Calculated properties

* tantalum (Ta) (No. 229), Ca impurity: r²SCAN (remark: this method missed its lab check on differences between solutes; may not be converged with the cell's size; this route is in doubt) equilibrium activation energy for diffusion by the vacancy mechanism, relative to its most stable site 3.09 eV
* zirconium (Zr) (No. 194), Bi impurity: r²SCAN (remark: this method missed its lab check on differences between solutes) equilibrium activation energy for diffusion by the vacancy mechanism, relative to its most stable site 2.76 eV
* rhenium (Re) (No. 194), Na impurity: PBEsol on r²SCAN geometries (remark: the same calculation in r2SCAN missed its lab check on differences between solutes) equilibrium activation energy for diffusion by the vacancy mechanism, relative to its most stable site 4.69 eV
* tungsten (W) (No. 229), Ca impurity: PBEsol on r²SCAN geometries (remark: the same calculation in r2SCAN missed its lab check on differences between solutes) equilibrium activation energy for diffusion by the vacancy mechanism, relative to its most stable site 4.85 eV